| Formula | Symmetry | Case | Functional | Remark | Result |
|---|---|---|---|---|---|
| Pt8Au | Immm | - | DFT (PBEsol) | - | average volume per atom 15.2 Å3/atom |
| La3Au8In3 | C2/m | neutral Au-site vacancy (V(Au)) (6-fold site), 28-atom cell, chemical potentials of the pure elements | DFT (r2SCAN) | - | formation enthalpy 1.01 eV |
| Hf2Se(10-10) surface | P63/mmc | 11.8 Å slab | DFT (r2SCAN) | - | average nearest-neighbor distance 2.703 angstrom; z_max − z_min of the slab's atomic positions 10.75 angstrom; smallest interatomic separation 2.632 angstrom |
| V2TiGa2 | P4/mbm | - | DFT (r2SCAN) | - | formation energy from the elements -0.27 eV atom⁻¹ |
| NiBi2F8 | C2/m | sheet, 2 layers | hybrid DFT (HSE06) | not the ground state | CBM depth below vacuum 3.79 eV |
| MgY2Te4(010) surface | C2/m | 6.4 Å slab | DFT (PBEsol) | - | CBM depth below vacuum 3.85 eV |
| Mg2CdSe3 | Cc | - | DFT (r2SCAN) | - | unit-cell parameter a 7.355 angstrom; length of lattice vector b 12.74 angstrom; cell length c 7.361 angstrom; conventional-cell β 109.5 deg |
| CuBi | Pmma | isolated sheet, 2-layer | BEEF-vdW | doubtful | workfunction 4.00 eV |